Computed values

formula, space group, method, result
Ti11O14, P-1, r2SCAN+U shifted to the HSE06 gap, 589 nm refractive index along an indicatrix axis inclined at 31° to a 2.56; n at 589 nm along the indicatrix axis 17° from the crystallographic c axis 2.41; n(589 nm) at 8° from the b axis 3.14
CsPaV2O7, P4/mmm, r2SCAN shifted to the HSE06 gap, RI at 589 nm (polarization ⊥ c) 2.44; refractive index nc at 589 nm 2.47